When a C atom (in C5H7O2; bonded to 3 H and C; one of 2 alike) of reacted acetylacetone (enol) (split into C5H7O2 (on La) and H (on O)) on hydroxylated hexagonal La2O3(0001) surface at a coverage of 10.0 OH nm⁻² (0.83 nm⁻² coverage) is calculated with r²SCAN ΔSCF on r²SCAN+rVV10 geometries (remark: its lab check passed, but had no case like this; one of several forms of this termination; the surface is metastable, as it has a lower form; other products may be lower; a little less sure, as it converged slowly), the C 1s core-level binding energy (CLBE, from the surface's pre-adsorption vacuum level, aligned to one measured peak) is 289.15 eV.